[PBEsol] hexagonal vanadium disilicide in P6222, randomly distributed V vacancies, V-site fraction 10%, overall site fraction 3.2/100: typical distance from V to the nearest V = 3.07 Å, typical distance from V to the nearest Si = 2.47 Å, typical distance from Si to the nearest Si = 2.46 Å
[PBE0-D3(BJ)//ωB97X-D3(BJ)] the gas-phase dissociation ReO(NH2) → ReO + NH2 (remark: not checked against measurements; a ground state's spin is unsure; lacks the spin-orbit correction): bond dissociation energy at 0 K = 4.25 eV
[B3LYP-D4/C-PCM] the second intermediate in the aqueous cleavage of the Si-Si bond of Si(SiH3)(OH)2-SiH3 (a cluster model of silicon) by F⁻, 3 further explicit waters, etchant at 1 mol/L, associative path; at this point: with the bond broken and a new group on the center: Si-Si distance (bond to the leaving group) = 4.144 Å, Si-F distance (new bond) = 1.628 Å, angle between the new bond and the bond to the leaving group = 132 degrees
[transition-state theory on RPBE with PBEsol's prefactor] single Cu adatom on Ru(0001) with Sb in a quarter of its top layer (remark: not checked against measurements; the added element's arrangement is assumed): rate per path of hopping in the easiest direction (25 °C) = 12000 s⁻¹, rate per path of hopping in the easiest direction (100 °C) = 550000 s⁻¹, rate per path of hopping in the easiest direction (250 °C) = 4.5e+07 s⁻¹, rate per path of hopping in the easiest direction (400 °C) = 5.1e+08 s⁻¹
[HSE06] zinc-blende AlAs in F-43m, Ru on Al's site (remark: a charge may not be stable): lowest stable charge = -2 e
[r2SCAN+rVV10] bare W(110), Mo(CO)6 adsorbed on a full inhibitor layer of trimethylamine (bound by NMe3 → C3H8N* + ½ H2; 3.4 per nm²), 1.48 nm² cell: shortest distance from the molecule's O to an inhibitor's H = 2.61 Å, height of the precursor's Mo above the undisturbed layer's top heavy atom = 3.5 Å, net Bader charge of the adsorbed molecule = -0.21 e
[RPBE] CaF2 in Fm-3m, fluorite-type structure, in shear on (111) along [11-2], other stresses relaxed (remark: not checked against measurements; in r2SCAN an instability sets in before the peak): engineering shear strain at the peak stress = 17.5 %
[ωB97M(2)//PBE0-D3(BJ)] gas-phase reaction WHCl3 → WCl2 + HCl (remark: not checked against measurements; the products need a change of spin): activation enthalpy at 298 K (one step) = 301.2 kJ/mol
[RPBE] B at the coincidence interface of Ir(111) with β-Si3N4(0001), one solute atom per 1.60 nm², matched at 25:3 surface cells, rotated by 30°, Si3N4 strained by 3.2% and 3.2% (remark: not checked against measurements; an idealized interface, with no sites tried inside the Si3N4): segregation energy from an interstitial site in bulk Ir (negative if bound) (most stable site) = -2.38 eV
[r2SCAN+rVV10] La/Sc co-substituted Sr2TiO4 (Ruddlesden-Popper phase, 2 La replacing Sr and 2 Sc replacing Ti in 4 f.u.), lowest arrangement found, stress-free, space group Pc (remark: not checked against measurements): effective coordination number of La = 6.8, largest displacement of La from its ideal site = 0.14 Å, mean bond length of Ti = 1.947 Å, shortest bond of Ti = 1.920 Å, effective coordination number of Ti = 5.8, largest displacement of Ti from its ideal site = 0.08 Å
[r2SCAN+rVV10] amorphous SiBCN with 8% H (modelled as Si28B24N54C8H10), reaction B-N + H2 → B-H + H-N of one molecule with one B-N bond, at one 1.55 Å bond picked for a low transition state, with the attacked B bonded to 3 N, and the leaving N to 2 B and 1 Si at angles of 105° and 118° to the bond, with the molecule beside it, before it reacts (remark: the glass is a bond-switching model): Bader charge of the attacked B = 2.26 e, Bader charge of the leaving N = -2.28 e, Bader charge of the molecule's attacking H = 0.00 e, Bader charge of the transferred H = -0.01 e
[PBE0-D3(BJ)/SMD//B3LYP-D4] Si–Cl scission by aqueous HF2⁻ in Si(OSiH3)(OH)2-Cl (cluster model for residual chlorine in SiO2), extra explicit waters: 3, etchant: 1 M, mechanism: associative (remark: this method missed its lab check): Gibbs energy barrier at 25 °C (largest rise from the reactants or any minimum reached first) = 34.7 kJ/mol, log10 of the Eyring rate per bond in s⁻¹ (25 °C, 1 mol/L of etchant) = 6.7
[r2SCAN+rVV10] isolated slab with 8 metal-atom layers built from bulk ferroelectric Pca21 HfO2 in the (101) orientation, polarization along c, H2O adsorbed on both sides, 4 per side per 36 Å² surface cell (remark: the same calculation in HSE06 missed its lab check; it may have no barrier to the lower form; some molecules are loosely bound and turn easily; sensitive to the arrangement of H; only metastable; the k-mesh can miss a band edge): ionisation energy (from the bulk band edge, polarization's positive face) = 5.47 eV, ionisation energy (from the bulk band edge, polarization's negative face) = 7.72 eV
[scalar-relativistic CCSD(T)] pair of neutral O and Rh atoms in vacuum, lowest state identified, spin-unrestricted SCF (remark: unlike r2SCAN's): net number of unpaired spins (1.1 Å apart) = 1
[PBE0-D3(BJ)//ωB97X-D3(BJ)] dissociative attachment process e + GeHBr → Br⁻ + GeH in the gas phase (remark: not checked against measurements): thermochemical threshold energy at 0 K = 0.24 eV
[HSE06 on r2SCAN geometries] low-density a-InGaZnO4 model with ρ = 5.24 g·cm⁻³, In atom (bonded to 6 O; 2.88 Å from the defect) at interstitial H (charge -1; as a hydroxyl; nearest metals Ga at 2.4 Å, Zn at 2.8 Å, In at 2.9 Å, Ga at 3.0 Å and Ga at 3.2 Å) (remark: such values missed their lab check, which had only other elements; a learned potential made the glass; it may ionize in a larger cell; metals trap two of the electrons, and in HSE06 such forms are almost never as stable as charge +1; includes a lasting rearrangement of the glass): quadrupole coupling C_Q of ¹¹⁵In = 259 MHz
[HSE06+rVV10 on r2SCAN+rVV10 geometries] Ir adatom on a free-standing 1T-PtS2 monolayer with a nearest-neighbour S divacancy across the layer, one vacancy in the top and one in the bottom face (remark: the same calculation in r2SCAN+rVV10 missed its lab check; the empty opening is metastable; a lower state that displaces an atom of the sheet isn't counted): binding energy (at its deepest site, against the free atom, positive if bound) = 5.53 eV, energy relative to an adatom on the pristine sheet (at its deepest site) = -2.42 eV
[RPBE] clean TiN(100) with adsorbed H2O2, molecular adsorbate, areal density 0.86 nm⁻² (remark: at best metastable, as a reacted form is lower in r2SCAN+rVV10): shortest bond from adsorbate O to surface Ti = 2.40 Å
[r2SCAN-D4/SMD//B3LYP-D4 with 12 explicit outer waters] the aqueous equilibrium C6H22N4⁴⁺ ⇌ C6H21N4³⁺ + H⁺, ligand, in any protonation state: triethylenetetramine (remark: the method's mean absolute error on like measurements is 2.0 log units): pKa at 25 °C = 3.1
[r2SCAN+rVV10] adsorbed Cr(CO)6 on an unsupported MoS2 monolayer, molecular adsorbate, areal density 0.72 nm⁻²: deformation energy of the surface = 0.00 eV, deformation energy of the adsorbate = 0.00 eV, interaction energy of the deformed adsorbate and surface = -0.35 eV, nonlocal dispersion term of the adsorption energy = -0.30 eV
[B2GP-PLYP-D3(BJ)//ωB97X-D3(BJ)] gas-phase dissociative ionization e⁻ + Mo(MeCp)2 → Mo(MeCp)⁺ + MeCp + 2 e⁻ (remark: not checked against measurements): thermochemical threshold energy at 0 K = 11.19 eV
[r2SCAN on r2SCAN+rVV10 geometries] porous carbon-doped oxide (SiCOH) with a methyl-to-silicon ratio of 2:3 (Si27C18O45H54 supercell), reaction Si-CH3 + HCl → Si-Cl + CH4 of one molecule with one Si-CH3 bond, at one 1.84 Å bond picked for a low transition state, with the attacked Si bonded to O at 1.62, O at 1.62, O at 1.63 and C at 1.84 Å, and the leaving C to 3 H and 1 Si at angles of 111°, 111° and 112° to the bond (remark: the same calculation in r2SCAN+rVV10 missed its lab check on reaction energies; the glass is a bond-switching model): reaction energy (from the free gas and the empty glass, with the by-product removed to the gas, negative if favourable) = -1.08 eV
[PBEsol] A15 V3Sb, crystal structure from r2SCAN: mean Fermi velocity = 2.30 ×10⁵ m/s
[PBEsol] polar orthorhombic (Pca21) ZrO2 with N on 3.12% of the anion sites and F on 3.12% of the anion sites, σ = 0, Zr32O60N2F2 simulation cell, monodomain, direction 1 = longest axis, direction 3 = +P defined from the fluorite structure (remark: not checked against measurements): piezoelectric constant e33 = -1.25 C/m², piezoelectric constant e31 = -1.44 C/m², piezoelectric constant e32 = -1.64 C/m², piezoelectric constant e15 = -0.26 C/m², piezoelectric constant e24 = 0.70 C/m²